First-principles data

When the (11-20) surface of Ag2PdSn (P-6m2) (7.5 Å film) is calculated with PBEsol, the surface formation energy is 0.76 J m-2.